Calculated properties

| Formula | Symmetry | Theory | Result |
|---|---|---|---|
| KTl2UCl6 | C2/m | r2SCAN+U | net magnetic moment μ 0.30 μ_B/atom |
| InSnCl₃ | No. 161 | r2SCAN+SOC | r²SCAN energy gap with spin-orbit interaction 3.21 eV |